DFT results

formula & system & functional & ZPE(TS) − ZPE(adsorbed state) [eV] & zero-point vibrational energy (ZPVE) correction to the TS energy, relative to the separated reactants [eV] & change in the pre-reaction adsorption energy on including ZPE [eV] & zero-point correction to ΔE$_{rxn}$, from the separated reactants to the product [eV] \\
\hline
Cl-passivated Si(001)-(2×1) with rebonded SB step edges & reaction GeH2(g) + Cl* → GeH2Cl* (insertion in a surface bond) at a surface Si atom that is rebonded to a step, 4.73 nm² cell & r2SCAN+rVV10 & -0.02 & 0.11 & 0.13 & 0.15 \\